Computed values

Within DD-RSH-CAM, Sm3NS3 (space group Pnma) (remark: 4f levels left out) is found to have a theoretical excess of the least direct gap over the band gap by DD-RSH-CAM of 0.00 eV. orthorhombic MgCd2S3 (space group #36) was studied in DD-RSH-CAM with spin-orbit coupling, where its theoretical excess of the least direct gap over the band gap by DD-RSH-CAM equals 0.00 eV. triclinic Ag4Hg3Sn2Se9 (space group #1) was studied in DD-RSH-CAM with spin-orbit coupling, where its theoretical excess of the least direct gap over the band gap by DD-RSH-CAM equals 0.00 eV. rhombohedral Ba2CuO2Br (space group #166) was studied in DD-RSH-CAM with spin-orbit coupling, where its theoretical excess of the least direct gap over the band gap by DD-RSH-CAM equals 0.06 eV. Within DD-RSH-CAM with spin-orbit coupling, orthorhombic BaZn2O3 (space group #36) is found to have a theoretical excess of the least direct gap over the band gap by DD-RSH-CAM of 0.00 eV. Within DD-RSH-CAM with spin-orbit coupling, tetragonal AgCd2InS4 (space group #121) is found to have a theoretical excess of the least direct gap over the band gap by DD-RSH-CAM of 0.00 eV. Within DD-RSH-CAM with spin-orbit coupling, Zn2TaN3 (space group Cmc21) is found to have a theoretical excess of the least direct gap over the band gap by DD-RSH-CAM of 0.04 eV. monoclinic Sr2SiS4 (space group #4) was studied in DD-RSH-CAM with spin-orbit coupling, where its theoretical excess of the least direct gap over the band gap by DD-RSH-CAM equals 0.18 eV. spinel MgRh2O4 (space group #227) was studied in DD-RSH-CAM with spin-orbit coupling, where its theoretical excess of the least direct gap over the band gap by DD-RSH-CAM equals 0.00 eV. trigonal La2H4Se (space group #164) was studied in DD-RSH-CAM with spin-orbit coupling, where its theoretical excess of the least direct gap over the band gap by DD-RSH-CAM equals 0.39 eV. monoclinic YBiTe3 (space group #11) was studied in DD-RSH-CAM with spin-orbit coupling, where its theoretical excess of the least direct gap over the band gap by DD-RSH-CAM equals 0.25 eV. cubic ZnRh2O4 (zinc rhodium oxide) (space group #227) was studied in DD-RSH-CAM with spin-orbit coupling, where its theoretical excess of the least direct gap over the band gap by DD-RSH-CAM equals 0.00 eV. Within DD-RSH-CAM with spin-orbit coupling, trigonal GaSiO3 (space group #162) is found to have a theoretical excess of the least direct gap over the band gap by DD-RSH-CAM of 0.00 eV. Within DD-RSH-CAM with spin-orbit coupling, Zn3Ta2O8 (space group C2/c) is found to have a theoretical excess of the least direct gap over the band gap by DD-RSH-CAM of 0.00 eV. Within DD-RSH-CAM, orthorhombic CClF3 (chlorotrifluoromethane) (space group #36) is found to have a theoretical excess of the least direct gap over the band gap by DD-RSH-CAM of 0.00 eV. Within DD-RSH-CAM with spin-orbit coupling, tetragonal CuZn2AlS4 (space group #121) is found to have a theoretical excess of the least direct gap over the band gap by DD-RSH-CAM of 0.00 eV.